Simulation summary

Q: What does DD-PBE0 on HSE06 geometries give for a substitutional Ir impurity at the Si site (Ir_Si) in 4H-SiC (4H, charge state -2, S = 3/2, hexagonal Si site, approximately C_3v symmetry)?
A: The total carbon spin population is 1.13 electrons, the total iridium spin population is 1.20 electrons and the total silicon spin population is 0.67 electrons.